compound  symmetry  case  functional  remark  result
monoclinic Ga$_{5}$AlTi$_{9}$  Cm, no. 8  -  PBEsol  -  density of states N(E) averaged over approximately E$_{F}$ ± 0.4 eV 0.916 states/eV per atom; near-E$_{F}$ spin polarization -1.93 %; largest local spin magnetic moment μ$_{spin}$ 0.346 μ_B; mixing energy relative to Ti$_{3}$Al$_{2}$ and Ti$_{3}$Ga$_{2}$ in the R$\bar{3}$m structure -0.369 meV atom⁻¹
InGaSTe  -  neutral Te vacancy in a sheet, 36-atom cell  HSE06  -  thickness d from the bottommost to the topmost atom 5.135 Å; average outward displacement of the defect's nearest neighbors -0.348 Å; greatest distance moved by any host atom 0.408 Å
HfZrAsP  P-3m1  Y substituting for Hf, 1 in 8  PBEsol  -  substitutional energy -0.3 eV
tetragonal B$_{2}$NP(100) surface  P$\bar{4}$m2, no. 115  7.2 Å slab  PBEsol+D3(BJ)  doubtful: it includes the strain energy of another functional's geometry  E$_{surf}$ 2.1 J/m^2
tetragonal Zn$_{3}$MgBa$_{2}$Si$_{4}$  P$\bar{4}$m2, no. 115  Pb on the Si site (site 1 of 3), 25% Pb-doped  HSE06  -  density of states N(E) averaged over approximately E$_{F}$ ± 0.4 eV 0.139 states/eV per atom
orthorhombic Zn$_{6}$CaSr$_{5}$(100) surface  Cmmm, no. 65  8.0 Å slab  OFR2  -  density of states N(E) averaged over approximately E$_{F}$ ± 0.2 eV 0.911 states/eV per atom
Ta4Ru5Zn  P4/mmm  -  PET-OMat-S (machine-learned potential)  -  lowest optical phonon frequency at Γ (imaginary shown as negative) 47.99 1/cm
orthorhombic SrPbBa$_{2}$O$_{4}$  Cmmm, no. 65  -  LDA  -  mean atomic volume 18 Å³/atom
orthorhombic Ca$_{3}$BaGe$_{2}$(110) surface  Pmc2$_{1}$, no. 26  4.3 Å slab  HSE06  -  ionization potential 2.2 eV
cubic CaSiO3 perovskite  Pm-3m  Co substituting for Ca, 12.5% Co  DD-RSH-CAM  -  cell spin magnetic moment 3 μ_B
monoclinic Al$_{2}$GaP$_{3}$  Pm, no. 6  S on the P site (site 4 of 6), substituted fraction x = 1/12  r2SCAN  -  substitutional energy 0.5 eV
monoclinic Zn$_{3}$MgS$_{2}$TeSe  Pm, no. 6  -  WC  -  mean atomic volume 23 Å³/atom
orthorhombic Hg$_{2}$Cd$_{3}$Te$_{5}$  Imm2, no. 44  -  PET-OMat-S (machine-learned potential)  -  G$_{Hill}$ 13.18 GPa; Young's modulus (Voigt–Reuss–Hill average) 34.95 GPa; ν$_{VRH}$ 0.325; longitudinal wave velocity of the polycrystalline aggregate 2.857 km s⁻¹; shear sound speed (polycrystalline) 1.454 km s⁻¹; elastic Debye temperature θ$_{D}$ 146.0 K
rhombohedral BiBaO$_{3}$(10$\bar{1}$0) surface  R$\bar{3}$, no. 148  5.3 Å slab  r2SCAN+SOC  doubtful: it includes the strain energy of another functional's geometry  E$_{surf}$ 0.8 J/m^2
trigonal TlBaAs(11$\bar{2}$0) surface  P3m1, no. 156  4.6 Å slab  PET-OMat-S (machine-learned potential)  -  E$_{surf}$ 0.4 J/m^2
orthorhombic Al$_{3}$GaInP$_{5}$  Imm2, no. 44  -  MACE-MPA-0+D3(BJ) (machine-learned potential)  -  bulk modulus 92 GPa
Sc3Mn2IrSn3  Amm2  -  N12  -  enthalpy of formation -0.5 eV/atom
orthorhombic ReW$_{2}$NbSe$_{8}$  Imm2, no. 44  neutral Se vacancy (site 4 of 4), 24-atom cell, μ$_{i}$ = μ$_{i}$(pure element)  rev-vdW-DF2  doubtful: it includes the strain energy of another functional's geometry  formation energy 2.8 eV
hexagonal BiInTi$_{4}$N$_{2}$  P$\bar{6}$m2, no. 187  neutral Bi antisite on the Ti site (site 2 of 2), calculated in a cell of 32 atoms  HSE06  -  density of states N(E) averaged over approximately E$_{F}$ ± 0.4 eV 0.477 states/eV per atom
cotunnite-type EuCl$_{2}$  -  neutral Cl vacancy (12-fold site), supercell of 24 atoms, under europium-rich conditions  MACE-MPA-0 (machine-learned potential)  -  formation energy -0.2 eV
orthorhombic Zr$_{2}$ScAs  Cmcm, no. 63  P on the As site, substituted fraction x = 1/6  r2SCAN  -  a 3.602 Å; b lattice parameter 10.63 Å; c-axis length 8.720 Å; average nearest-neighbor distance at the 9-coordinate dopant site 2.810 Å; ΔV/V (per-atom volumes) -0.749 %
NaLi2Nb3Rh3In3  Imm2  -  PBEsol  doubtful  mean high-frequency relative permittivity 27.81; zero-frequency electronic refractive index (directional average) 5.273
orthorhombic Cd$_{4}$SSe$_{2}$Te  Pma2, no. 28  neutral Te antisite on the Se site (site 1 of 2), calculated in a cell of 32 atoms  HSE06  -  computed widest gap in the density of states around E$_{F}$ 1.323 eV; computed occupied-unoccupied gap 1.323 eV
monoclinic InBi$_{3}$Te$_{6}$  Cm, no. 8  Ge on the Bi site (site 3 of 3), substituted fraction x = 1/9  r2SCAN+D3(BJ)  doubtful: it includes the strain energy of another functional's geometry  substitutional energy 1.0 eV